Computed values

We ran hybrid DFT (HSE06) on a (100) slab of Hf$_2$PdSi$_2$ in C2/m (thickness t = 8.9 Å) and found that its density of states N(E) averaged over approximately E$_F$ ± 0.2 eV is 0.340 states/eV per atom.
We ran WC on a substitutional Cu impurity at the Fe site in Fe$_2$MnNSn in P4/mmm (1/12 substitution) and found that its density of states N(E) averaged over approximately E$_F$ ± 0.4 eV is 0.988 states/eV per atom, its DOS spin polarization near E$_F$ is -13.72 %, its total magnetization of the cell is 22.47 μ_B and its largest local magnetic moment (spin contribution) is 1.868 μ_B.
When BaSrGa2Al2 in P4mm is calculated with DFT (LDA), the density of states N(E) averaged over approximately E$_F$ ± 0.4 eV is 0.377 states/eV per atom.
When a (10-10) slab of Al$_3$CuTi$_2$ in P6$_3$/mmc (thickness t = 13.3 Å) is calculated with EAM (force field), the γ$_{surf}$ is 1.1 J m-2.
When a (100) slab of CrRh in Cmmm (thickness t = 11.4 Å) is calculated with hybrid DFT (HSE06), the density of states N(E) averaged over approximately E$_F$ ± 0.2 eV is 0.834 states/eV per atom.
When In$_5$Te$_4$Tl$_3$ in P3m1 is calculated with PET-OMAD-S (machine-learned potential), the ΔH$_f$ is -0.2 eV/atom.
We ran HSEsol on a (001) slab of Al$_6$AuPd$_5$ in P2/m (thickness t = 13.0 Å) (remark: doubtful: it includes the strain energy of another functional's geometry) and found that its γ$_{surf}$ is 1.4 J m-2.
We ran HISS on a 2D sheet of F$_2$NpO$_2$ in R-3m (number of layers: 3) and found that its electron effective mass is 6.57 m₀.
We ran DFT (PBEsol) on a (100)-oriented film of AuCuRb$_2$Te$_2$ (roughly 8 angstroms thick, using the ordered phase's crystallographic axes, outermost rubidium atoms replaced by thallium) and found that its electron affinity χ is 4.3 eV.
We ran mBEEF on Hf$_2$NbS$_8$Zr in P-3m1 and found that its density of states N(E) averaged over approximately E$_F$ ± 0.4 eV is 0.210 states/eV per atom.
When N$_6$Nb$_4$TaV in R3 is calculated with DFT (r2SCAN), the density of states N(E) averaged over approximately E$_F$ ± 0.4 eV is 0.211 states/eV per atom.
When a (100) slab of CoNi$_3$ in Imm2 (thickness t = 7.3 Å) is calculated with hybrid DFT (HSE06) (remark: doubtful: the run may have ended in a false, metastable or unconverged electronic or spin state), the WF is 4.2 eV.